Relaxed structures from a DFT study of As on In's site at the P core of the 30° Shockley partial in InP (F-43m)

They can include metastable forms and reference structures, such as a clean host or a free molecule. Learned potentials proposed many of the starting structures, and made any amorphous part.

The defect in the dipole's cell (AsIn287P288, charge +2), relaxed in r2SCAN:
576
Lattice="22.3452 -20.4671 0.9988 21.172 20.4671 -0.9253 0 0 16.707" pbc="T T T"
P 13.007 9.796 -0.417
P 27.514 9.788 -0.251
In 15.438 10.626 -0.283
In 29.91 10.652 -0.33
P 15.471 13.192 -0.26
P 17.887 6.39 -0.234
P 25.138 6.378 -0.189
In 20.306 7.228 -0.193
In 27.538 7.235 -0.25
P 20.285 9.784 -0.211
In 22.698 10.632 -0.203
P 22.71 13.189 -0.166
In 17.898 14.036 -0.178
In 25.117 14.042 -0.195
P 22.8 2.967 -0.101
In 25.199 3.824 -0.127
P 17.971 16.599 -0.085
P 25.156 16.598 -0.113
In 20.4 17.466 -0.062
In 22.933 0.415 0.046
P 20.528 -0.432 0.065
In 15.804 0.474 0.103
P 18.298 -3.831 0.235
In 20.702 -2.983 0.192
In 28.001 -2.993 0.246
P 13.375 -0.35 0.204
P 15.961 -7.231 0.369
P 30.527 -7.229 0.391
P 32.97 -3.754 0.373
In 13.519 -2.965 0.412
In 11.18 -6.547 0.509
In 32.948 -6.348 0.482
P 11.22 -4.022 0.517
P 8.744 -7.271 0.629
In 6.379 -3.006 0.747
In 35.421 -3.021 0.804
P 6.446 -0.439 0.87
In 4.095 0.465 0.996
P 42.957 -0.441 1.098
P 35.722 -0.456 1.177
In 40.567 0.429 1.164
P 4.409 3.003 1.232
In 6.853 3.849 1.278
P 6.918 6.4 1.402
P 10.103 -0.49 1.54
P 11.804 2.94 1.488
In 35.992 3.935 1.469
P 35.979 6.465 1.543
In 33.556 0.676 1.579
In 9.358 7.205 1.594
P 33.57 3.157 1.693
P 14.219 6.36 1.744
In 31.142 7.288 1.717
P 31.133 9.829 1.742
In 11.795 10.658 1.657
In 14.259 3.797 1.811
P 28.756 6.402 1.837
In 16.649 7.208 1.845
P 16.648 9.772 1.816
In 26.316 10.65 1.843
In 28.788 3.854 1.88
P 21.517 6.376 1.903
In 23.925 7.232 1.896
P 23.91 9.789 1.882
In 19.069 10.62 1.876
P 19.097 13.182 1.91
P 26.334 13.21 1.877
In 21.513 14.038 1.931
As 12.19 0.599 2.032
P 19.165 2.968 1.95
P 26.413 2.969 1.968
In 21.575 3.82 1.973
P 21.579 16.598 2.02
In 23.993 17.466 1.998
P 24.184 -0.441 2.131
P 31.391 -0.433 2.096
In 26.578 0.42 2.105
In 21.95 -16.616 2.239
P 16.907 -0.434 2.224
In 19.312 0.418 2.15
P 19.536 -17.481 2.284
P 22.01 -14.059 2.331
In 24.427 -13.207 2.333
P 21.933 -3.835 2.282
In 17.092 -2.987 2.326
In 24.343 -2.993 2.285
In 17.222 -13.177 2.388
P 17.208 -10.632 2.43
P 24.449 -10.647 2.373
In 19.619 -9.786 2.381
In 26.869 -9.803 2.413
P 19.588 -7.234 2.376
P 26.864 -7.24 2.391
In 21.998 -6.39 2.351
P 29.253 -3.827 2.37
In 31.682 -2.994 2.424
In 14.757 -6.401 2.468
In 29.286 -6.398 2.463
P 14.704 -3.852 2.482
In 10.07 -3.007 2.525
P 31.725 -10.685 2.553
In 12.375 -9.813 2.571
P 12.36 -7.268 2.624
P 34.163 -7.227 2.6
In 7.566 -6.387 2.725
In 36.6 -6.419 2.818
P 7.641 -3.82 2.781
In 7.845 0.478 2.799
P 36.652 -3.845 2.905
In 39.102 -3.014 3
P 2.989 -0.44 3.095
In 0.6 0.436 3.15
P 39.301 -0.449 3.219
In 36.945 0.479 3.295
P 8.138 2.96 3.349
P 37.107 3.019 3.552
In 10.627 3.667 3.667
P 10.594 6.266 3.682
In 34.78 7.273 3.658
In 32.322 3.946 3.803
P 32.36 6.472 3.796
In 12.997 7.198 3.821
P 13.005 9.775 3.763
In 29.916 10.66 3.835
P 15.475 2.904 3.937
P 17.868 6.347 3.942
In 27.535 7.246 3.925
P 27.517 9.796 3.923
In 15.43 10.624 3.893
P 15.458 13.194 3.918
P 29.986 3.004 3.984
In 17.899 3.781 4.014
In 25.194 3.829 4.046
P 25.139 6.381 3.983
In 20.287 7.207 3.984
P 20.282 9.769 3.964
In 22.695 10.629 3.973
P 22.723 13.19 4.007
In 17.886 14.033 3.996
In 25.133 14.054 3.977
P 22.8 2.967 4.067
P 17.948 16.597 4.089
P 25.212 16.617 4.055
In 20.375 17.459 4.112
P 27.781 -0.451 4.22
P 20.569 -0.441 4.218
In 22.959 0.417 4.2
In 30.137 0.47 4.16
P 23.135 -17.475 4.326
In 25.557 -16.612 4.329
In 15.547 0.336 4.284
In 18.357 -16.605 4.383
P 25.627 -14.056 4.425
In 20.808 -13.198 4.425
P 23.211 -7.238 4.446
P 18.316 -3.844 4.406
P 25.573 -3.84 4.392
In 20.715 -2.992 4.364
In 27.991 -3.004 4.434
P 13.202 -0.648 4.437
P 18.394 -14.052 4.469
In 28.051 -13.211 4.487
P 20.816 -10.642 4.468
P 28.087 -10.649 4.512
In 16.005 -9.804 4.532
In 23.231 -9.796 4.458
P 15.976 -7.259 4.539
In 18.376 -6.396 4.469
In 25.629 -6.4 4.468
P 13.6 -10.659 4.625
In 30.515 -9.811 4.623
P 30.525 -7.233 4.572
P 32.972 -3.767 4.573
In 11.112 -6.372 4.688
In 32.948 -6.362 4.668
P 11.091 -3.795 4.731
In 13.554 -3.091 4.656
P 8.73 -7.26 4.803
In 6.459 -2.99 4.903
In 35.423 -3.01 4.995
P 6.764 -0.43 4.987
In 4.31 0.428 5.129
P 42.869 -0.445 5.267
In 40.485 0.435 5.336
P 35.695 -0.441 5.363
P 4.45 2.982 5.396
In 6.887 3.817 5.45
P 6.934 6.378 5.565
In 35.982 3.929 5.677
P 35.974 6.46 5.742
In 9.376 7.175 5.747
In 11.795 10.652 5.833
In 33.534 0.676 5.887
P 11.846 2.803 5.863
P 33.557 3.159 5.892
P 14.224 6.337 5.928
In 31.131 7.291 5.895
P 31.126 9.828 5.909
In 14.253 3.765 6.001
P 28.746 6.403 6.01
In 16.648 7.201 6.016
P 16.647 9.767 5.987
In 19.069 10.618 6.048
In 26.303 10.623 6.02
P 19.169 2.963 6.115
P 26.396 2.968 6.141
In 21.578 3.815 6.144
In 28.769 3.858 6.075
P 21.515 6.37 6.076
In 23.923 7.219 6.072
P 23.898 9.773 6.059
P 19.097 13.181 6.078
P 26.3 13.175 6.059
In 21.514 14.039 6.098
In 23.996 17.476 6.149
P 21.582 16.6 6.179
P 16.968 -0.453 6.303
P 24.149 -0.447 6.309
P 31.36 -0.447 6.281
In 19.352 0.414 6.287
In 26.534 0.418 6.283
In 21.932 -16.612 6.418
P 19.515 -17.48 6.465
P 21.998 -14.057 6.509
In 24.415 -13.199 6.511
P 24.441 -10.642 6.549
In 21.992 -6.393 6.532
P 21.925 -3.839 6.466
In 17.122 -2.997 6.5
In 24.333 -2.997 6.465
In 17.216 -13.181 6.575
P 17.203 -10.635 6.622
In 19.613 -9.79 6.564
In 26.863 -9.803 6.592
P 19.581 -7.237 6.561
P 26.857 -7.241 6.568
In 29.28 -6.402 6.644
P 29.243 -3.832 6.553
In 31.673 -3.004 6.623
In 12.172 0.295 6.555
P 31.732 -10.709 6.717
In 12.372 -9.833 6.709
P 12.363 -7.292 6.714
In 14.783 -6.489 6.665
P 14.777 -3.961 6.675
P 34.162 -7.234 6.782
In 7.528 -6.449 6.912
In 9.94 -3.106 6.937
In 36.593 -6.407 7
P 7.537 -3.904 7
P 36.64 -3.834 7.098
In 39.091 -3.01 7.182
P 3.003 -0.428 7.173
In 7.71 0.438 7.226
In 0.606 0.435 7.256
P 39.275 -0.448 7.411
In 36.903 0.462 7.54
P 8.094 2.96 7.556
P 37.096 3.009 7.75
P 9.957 -0.633 7.759
In 10.575 3.713 7.865
P 10.58 6.3 7.869
In 34.762 7.294 7.851
P 13.007 9.778 7.939
In 32.315 3.953 8.012
P 32.345 6.484 7.971
In 12.996 7.202 7.99
In 29.906 10.638 8.013
P 15.548 2.959 8.12
P 17.889 6.379 8.118
In 27.535 7.228 8.113
P 20.282 9.778 8.141
P 27.51 9.778 8.102
In 15.433 10.624 8.064
P 15.467 13.193 8.085
P 22.797 2.964 8.247
P 29.975 3.002 8.154
In 17.956 3.826 8.189
In 25.196 3.819 8.234
P 25.136 6.372 8.163
In 20.305 7.221 8.16
In 22.694 10.625 8.15
P 22.701 13.182 8.185
In 17.895 14.035 8.167
In 25.106 14.034 8.155
P 25.135 16.589 8.234
In 30.091 0.462 8.328
P 17.967 16.597 8.254
In 20.395 17.466 8.28
P 27.732 -0.45 8.379
P 20.542 -0.436 8.411
In 15.867 0.426 8.41
In 22.941 0.413 8.393
P 23.139 -17.478 8.487
In 25.563 -16.615 8.482
In 18.337 -16.609 8.569
P 25.631 -14.059 8.587
In 20.801 -13.201 8.607
In 28.06 -13.224 8.648
P 20.813 -10.646 8.648
In 23.227 -9.798 8.638
P 23.207 -7.242 8.625
In 25.623 -6.401 8.645
P 18.314 -3.84 8.603
P 25.563 -3.844 8.569
In 20.713 -2.986 8.551
In 27.976 -2.996 8.614
P 13.539 -0.498 8.56
P 18.389 -14.055 8.654
P 28.088 -10.659 8.682
In 15.998 -9.819 8.734
P 30.526 -7.243 8.745
In 18.372 -6.394 8.655
In 13.565 -3.047 8.714
P 13.576 -10.628 8.809
In 30.518 -9.821 8.785
P 15.978 -7.276 8.761
In 32.946 -6.354 8.845
P 32.979 -3.765 8.756
In 11.182 -6.572 8.851
P 11.236 -4.06 8.871
P 8.741 -7.289 8.977
In 6.353 -3.008 9.09
In 35.422 -2.937 9.188
P 6.397 -0.445 9.211
In 4.065 0.468 9.33
P 42.942 -0.44 9.426
In 40.548 0.425 9.486
P 35.592 -0.389 9.571
P 4.407 3.003 9.58
In 6.859 3.833 9.629
P 6.919 6.39 9.752
In 35.924 3.902 9.866
P 35.971 6.444 9.914
In 9.36 7.199 9.925
P 9.979 -0.643 10.002
P 11.889 2.919 10.018
In 11.795 10.659 10.007
P 33.519 3.131 10.053
P 14.242 6.378 10.1
In 31.132 7.302 10.075
P 31.129 9.84 10.091
In 14.299 3.819 10.169
P 28.755 6.391 10.194
In 16.665 7.224 10.193
P 16.654 9.784 10.163
P 23.902 9.778 10.237
In 19.074 10.628 10.226
In 26.308 10.629 10.198
P 26.306 13.183 10.229
P 19.178 2.972 10.304
P 26.415 2.968 10.327
In 21.588 3.82 10.328
In 28.803 3.837 10.276
P 21.521 6.375 10.257
In 23.929 7.223 10.253
P 19.095 13.188 10.259
In 21.51 14.041 10.281
In 23.982 17.467 10.345
P 31.258 -0.458 10.388
P 21.57 16.6 10.367
P 24.158 -0.444 10.494
In 12.241 0.42 10.517
In 19.357 0.425 10.508
In 26.548 0.416 10.472
P 19.524 -17.487 10.633
In 21.936 -16.619 10.585
P 21.929 -3.839 10.647
In 24.336 -2.995 10.646
P 16.96 -0.429 10.568
P 22.004 -14.063 10.681
In 24.42 -13.21 10.681
P 24.442 -10.652 10.723
In 19.613 -9.791 10.743
P 19.585 -7.238 10.742
P 26.851 -7.249 10.741
In 21.994 -6.393 10.712
P 29.225 -3.845 10.724
In 17.11 -2.98 10.687
In 33.5 0.665 10.682
In 17.207 -13.19 10.761
P 17.207 -10.643 10.813
In 26.861 -9.809 10.761
In 14.759 -6.407 10.839
In 29.271 -6.405 10.81
P 14.72 -3.854 10.83
In 9.967 -3.105 10.843
In 31.64 -2.968 10.769
P 31.727 -10.69 10.895
In 12.376 -9.815 10.929
P 12.362 -7.271 10.977
P 34.167 -7.228 10.956
In 7.535 -6.438 11.071
P 7.563 -3.888 11.131
In 7.824 0.427 11.143
In 36.602 -6.409 11.164
P 36.666 -3.843 11.25
In 39.116 -3.014 11.351
P 2.973 -0.44 11.436
In 0.586 0.434 11.487
P 39.365 -0.461 11.563
In 36.981 0.382 11.645
P 8.123 2.932 11.701
P 37.101 2.96 11.905
In 10.577 3.745 12.02
P 10.576 6.326 12.042
In 34.775 7.286 12.019
P 13.007 9.787 12.115
In 32.373 3.998 12.173
P 32.347 6.522 12.158
In 12.997 7.213 12.165
In 15.434 10.629 12.242
In 29.922 10.664 12.193
P 15.521 2.973 12.304
P 30.036 2.972 12.34
P 17.885 6.376 12.296
P 25.147 6.379 12.341
In 20.304 7.223 12.338
In 27.547 7.242 12.285
P 20.286 9.781 12.318
P 27.523 9.795 12.278
In 22.7 10.634 12.327
P 15.464 13.195 12.263
In 25.127 14.053 12.331
P 22.81 2.969 12.427
In 17.947 3.819 12.373
In 25.207 3.824 12.409
P 22.717 13.194 12.361
In 17.89 14.034 12.351
P 17.957 16.595 12.444
P 25.193 16.615 12.409
In 30.123 0.398 12.521
In 20.382 17.459 12.468
P 27.74 -0.453 12.585
P 20.568 -0.434 12.602
In 15.668 0.433 12.608
In 22.964 0.419 12.58
P 23.125 -17.477 12.669
In 18.326 -16.627 12.734
In 25.544 -16.61 12.668
P 25.564 -3.848 12.749
In 20.717 -2.985 12.729
P 13.231 -0.428 12.738
P 18.397 -14.07 12.827
P 25.624 -14.054 12.772
In 20.805 -13.208 12.779
In 28.047 -13.203 12.827
P 20.818 -10.651 12.824
In 23.231 -9.802 12.813
P 23.211 -7.245 12.803
In 18.377 -6.385 12.831
In 25.627 -6.405 12.822
P 18.315 -3.832 12.777
In 27.977 -3 12.788
P 28.087 -10.641 12.858
In 16.002 -9.777 12.904
P 15.97 -7.224 12.925
P 30.531 -7.216 12.913
P 32.991 -3.733 12.905
In 13.481 -2.979 12.884
P 13.603 -10.642 12.987
In 30.512 -9.789 12.955
In 11.118 -6.359 13.035
In 32.952 -6.324 13.011
P 11.066 -3.772 13.051
P 8.735 -7.253 13.154
In 6.437 -3 13.257
In 35.462 -2.984 13.346
P 6.732 -0.437 13.337
In 4.286 0.429 13.475
In 33.601 0.659 13.494
P 42.904 -0.448 13.628
In 40.523 0.427 13.687
P 4.427 2.984 13.741
P 35.846 -0.475 13.781
In 6.856 3.831 13.769
P 6.921 6.392 13.909
In 35.963 3.913 14.005
P 35.986 6.453 14.087
In 9.341 7.249 14.078
P 11.817 2.932 14.198
P 33.578 3.108 14.225
In 11.796 10.671 14.18
P 14.227 6.37 14.278
In 31.135 7.314 14.259
P 16.651 9.781 14.341
P 31.132 9.853 14.275
In 14.261 3.808 14.353
In 28.809 3.842 14.402
P 21.521 6.375 14.433
P 28.758 6.398 14.368
In 16.656 7.218 14.369
In 23.929 7.224 14.425
P 23.902 9.779 14.413
In 19.073 10.626 14.403
In 26.307 10.628 14.372
P 19.1 13.188 14.437
P 26.303 13.181 14.412
P 19.179 2.975 14.479
P 26.421 2.972 14.505
In 21.589 3.821 14.502
In 21.517 14.044 14.456
P 21.586 16.604 14.541
In 24 17.479 14.512
P 31.497 -0.375 14.6
P 16.916 -0.423 14.697
P 24.164 -0.442 14.688
In 19.328 0.426 14.66
In 26.554 0.42 14.662
P 19.523 -17.485 14.808
In 21.934 -16.615 14.767
P 21.93 -3.837 14.826
In 17.096 -2.974 14.85
In 24.339 -2.994 14.823
P 22.006 -14.059 14.86
In 17.219 -13.179 14.923
In 24.42 -13.199 14.863
P 24.45 -10.642 14.902
In 19.62 -9.787 14.918
In 26.87 -9.797 14.942
P 19.588 -7.234 14.916
P 26.868 -7.235 14.919
In 21.999 -6.392 14.888
P 29.262 -3.819 14.893
In 31.677 -2.916 14.926
In 12.056 0.462 14.854
P 17.211 -10.631 14.976
In 14.75 -6.359 15.008
In 29.29 -6.387 14.987
P 14.687 -3.789 14.986
P 31.72 -10.653 15.062
In 12.377 -9.8 15.064
P 12.36 -7.252 15.074
P 34.165 -7.218 15.125
In 7.532 -6.448 15.263
P 7.536 -3.9 15.349
In 9.936 -3.105 15.267
In 36.605 -6.424 15.351
P 36.668 -3.861 15.44
In 39.11 -3.011 15.54
P 3.021 -0.425 15.547
In 0.619 0.434 15.629
In 7.68 0.472 15.555
P 39.361 -0.458 15.785
In 37.004 0.462 15.843
P 8.052 2.991 15.884
P 9.943 -0.61 16.027
P 37.124 3.008 16.077
In 10.486 3.853 16.147
P 10.551 6.405 16.195
In 34.771 7.307 16.177
In 32.356 3.944 16.287
P 32.361 6.479 16.324
In 12.993 7.224 16.341
P 15.542 2.993 16.471
P 30.012 3.008 16.51
In 17.96 3.84 16.547
In 30.187 0.464 16.628
P 27.815 -0.44 16.746
P 23.139 -17.477 16.843
In 25.562 -16.615 16.838
In 18.359 -16.608 16.914
P 25.632 -14.058 16.944
P 25.584 -3.836 16.922
P 18.404 -14.055 16.999
In 20.814 -13.199 16.957
In 28.058 -13.217 17.001
P 28.09 -10.652 17.038
P 20.825 -10.644 16.999
In 23.239 -9.795 16.99
P 23.221 -7.238 16.977
In 18.369 -6.385 17
In 25.638 -6.396 16.997
In 15.992 -9.783 17.063
In 30.515 -9.807 17.149
P 13.579 -10.614 17.156
